ωB97M-V//ωB97X-D3(BJ) gives the gas-phase dissociation LaH2(NH2)⁺ (rearranged) → LaH2 + NH2⁺ (remark: not checked against measurements) a ΔE_diss(0 K) of 8.87 eV.
HSE06 on r2SCAN geometries gives an O atom (bonded to 1 Ga and 3 Zn; 3.78 Å from the defect) at interstitial H (charge -1; as H on metal; nearest metals Ga at 1.6 Å, Zn at 2.1 Å, In at 2.7 Å, Zn at 3.2 Å and Ga at 3.3 Å) in In-Ga-Zn oxide (amorphous, 1:3:6 metal atomic ratio) (remark: such values missed their lab check; a learned potential made the glass; usually not the lowest form at this charge; includes a lasting rearrangement of the glass) a nuclear quadrupole coupling constant C_Q of ¹⁷O of 3.62 MHz.
r2SCAN-D4//ωB97X-D3(BJ) gives the gas-phase dissociative ionization e⁻ + SeF3 → SeF2⁺ + F + 2 e⁻ (remark: not checked against measurements) a 0 K thermochemical threshold energy of 12.69 eV.
r2SCAN with HSE06 band edges gives a substitutional Ru impurity at the Ti site in rutile TiO2 (space group P42/mnm) (remark: such peaks were too low in GaN) a luminescence band maximum for radiative capture of a hole by the defect with charge 0 of 0.93 eV.
r2SCAN+rVV10 gives an N atom (in C7H13N2Zr; bonded to 2 H and Zr; accepting an H bond from O) of the adsorbed product of the step O-Zr(C5H5)(NMe2)2* + NH3 → O-Zr(C5H5)(NH2)(NMe2)* + HNMe2 (earlier: ZrCp(NMe2)3 binds at O-H and loses NMe2 as HNMe2) on α-cristobalite SiO2(101) surface with 4.9 single silanol groups per nm² (adsorption density 0.61 nm⁻²) (remark: the product may have lower forms) a shortest N–H bond length of 1.01 angstrom, a length of the longest nitrogen–hydrogen bond of 1.02 angstrom, a N-Zr bond distance of 2.12 angstrom, a length of the hydrogen bond accepted from oxygen, measured between H and the acceptor of 1.70 angstrom and a height h above the top non-H atom of the adsorbate-free slab of 1.7 angstrom.
RPBE + transition-state theory with r2SCAN vibrations predicts that Al vacancy in Al6Re (space group Cmcm) (remark: the same calculation in r2SCAN missed its lab check on diffusion in compounds) has a log10 of the defect diffusion coefficient along the a axis in cm²/s at 300 °C of -8.7.
LAK on r2SCAN geometries predicts that an O atom (bonded to 3 Ga at 1.87 to 1.99 Å) in amorphous Ga2O3 (defect-free, quenched sample 3) (remark: such values missed their lab check; a learned potential made the glass) has a nuclear quadrupole coupling constant C_Q of ¹⁷O of 4.30 MHz.
rev-vdW-DF2 predicts that the reaction CHNH* → CH* + NH* on Co/Si-terminated CoSi(100) (remark: this method missed its lab check) has an activation barrier relative to the adsorbed reactant of 1.29 eV.
LAK on r2SCAN geometries predicts that an O atom (bonded to 3 Ga; 3.14 Å from the defect) at interstitial H (charge +1; as a hydroxyl; nearest metals Ga at 2.5 Å, Ga at 2.5 Å, Ga at 2.7 Å, Ga at 2.8 Å and Ga at 3.1 Å) in amorphous In-Ga oxide (In:Ga = 1:5) (remark: such values missed their lab check; a learned potential made the glass) has a nuclear quadrupole coupling constant C_Q of ¹⁷O of 3.23 MHz.
CCSD(T)//ωB97X-D3(BJ) predicts that the gas-phase dissociative ionization e⁻ + SiH2(NCMe) → SiH2⁺ + MeCN + 2 e⁻ (NCMe: acetonitrile) (remark: not checked against measurements) has a 0 K thermochemical threshold energy of 9.92 eV.
PBEsol on r2SCAN geometries gives the intrinsic stacking fault (ISF) on (111) in cubic CdTe (space group F-43m) (εzz = −3% (z ∥ plane normal), enthalpy at the corresponding fixed σzz) a potential energy offset for electrons across the fault, cation-face side minus anion-face side of 0.013 eV.
RPBE + transition-state theory with r2SCAN vibrations predicts that Ti_Si-V_Si pair in orthorhombic TiSi (space group Pnma) (remark: the same calculation in r2SCAN missed its lab check on diffusion in compounds; a lower path may exist; uses lower magnetic states in which it wasn't relaxed) has a log10 of the defect diffusion coefficient along the a axis in cm²/s at 300 °C of -24.9.
ωB97X-D3(BJ) gives gaseous Si(nPr)Cl3⁺ (doublet, cation of: trichloro(propyl)silane) a central atom–ligand distance d(Si–C) of 2.120 angstrom, a central atom–ligand distance d(Si–Cl) of 1.983 angstrom, a smallest angle subtended at silicon by its carbon and chlorine neighbours of 101 °, a ∠(C–Si–Cl)_max of 104 ° and an angle between two Si–Cl bonds of 115 °.
ωB97M-V//ωB97X-D3(BJ) predicts that the gas-phase dissociative electron attachment e⁻ + MgCl(NHtBu) → MgCl⁻ + NHtBu (remark: not checked against measurements) has a 0 K thermochemical threshold energy of 1.73 eV.
r2SCAN+rVV10 predicts that the reaction Si-Si + H2 → Si-H + H-Si of one molecule with one Si-Si bond in a-Si:H with 10 at.% H (H12Si108 model) (at one 2.43 Å bond picked for a low product, with the attacked Si bonded to 4 Si, and the leaving Si to 4 Si at angles of 62°, 91° and 119° to the bond, with the molecule beside it, before it reacts) (remark: a learned potential made the glass) has a d(Si_attacked–Si_leaving) of 2.38 angstrom, a distance of the molecule's attacking hydrogen atom from the attacked silicon atom of 3.12 angstrom, a H···H distance (attacking atom of the molecule to transferred atom) of 0.76 angstrom and a d(Si_leaving–H_transferred) of 3.80 angstrom.
RPBE on rescaled r2SCAN geometries predicts that a F interstitial in cubic W (space group Im-3m) (p(HF) = p(H2) = 1 bar, assuming no compound formation) (remark: not checked against measurements) has a log10 of the fluorine solubility (atoms per host atom) at 100 °C of -85.0, a log10 of the fluorine solubility (atoms per host atom) at 400 °C of -49.1 and a log10 of the fluorine solubility (atoms per host atom) at 800 °C of -32.3.